DFT results

crystal	case	method	remark	result
near-interface Ga dangling bond (three N neighbours) with an extra O, Si3N4 on polar-face GaN	0.6 Å into the GaN from interface 1, the Ga face, (0001), of GaN against Si3N4	HSE06	one site in one model; the glass itself may hold the carrier; a lower structure may be missing; the passivant also bonds to other atoms; the defect moves or rebonds away from this site; this method missed its lab check	transition level above valence band of GaN (+1/-1) 0.99 eV
near-interface O vacancy in SiO2/GaN(1-100)	4.5 Å into the amorphous SiO2 from interface 1, at a site bonded to 2 Si	r²SCAN	one site in one model; not converged with the cell's size; the same calculation in HSE06 missed its lab check	transition level above valence band of GaN (+2/0) 0.39 eV
near-interface V_Ga, fully strained (pseudomorphic) Al0.5Ga0.5N on GaN(0001)	3.5 Å into the Al0.5Ga0.5N from interface 2, the N face, (000-1), of GaN against Al0.5Ga0.5N, at a site bonded to 4 N	HSE06	one site in one model; one charge is only metastable; the defect moves or rebonds away from this site; this method missed its lab check	transition level above valence band of GaN (+4/+3) -0.12 eV; transition level below conduction band of GaN (+4/+3) 3.33 eV; transition level above valence band of Al0.5Ga0.5N (+4/+3) 0.29 eV; transition level below conduction band of Al0.5Ga0.5N (+4/+3) 3.85 eV
N vacancy with added H and F near the interface of Al2O3 on GaN(0001)	1.5 Å into the GaN from interface 1, the Ga face, (0001), of GaN against Al2O3	HISS	one site in one model; its depth differs with its charge; the same calculation in HSE06 missed its lab check	transition level above valence band of GaN (+3/+1) 2.24 eV